Computed values

Ga6PdCe in P4/mmm, no. 123 | r2SCAN | Ce atomic magnetic moment μ(Ce) 1.01 μB